Calculated properties

- monoclinic ZnGaInO$_{4}$ (P2/m, no. 10), nearest-neighbor N$_{\mathrm{O}}$–Al$_{\mathrm{Ga}}$ pair, Ga and Zn ordered in rows, charge +2, spin 1/2, on the O site with 2 Ga and 2 Zn at a mean 1.99 Å, about Cs symmetry, nucleus: O with 1 N at 1.37 Å, 1 Al at 2.04 Å and 1 In at 2.23 Å, 1.37 Å from the atom with the most spin: PBEsol on HSE06 geometries ¹⁷O isotropic hyperfine coupling constant -14.9 MHz, anisotropic part b of the ¹⁷O hyperfine interaction (A∥ = a$_{iso}$ + 2b) -53.7 MHz, eQV_zz/h at the ¹⁷O nucleus -10.3 MHz, spin density integrated over the atom's Voronoi cell 0.322 electrons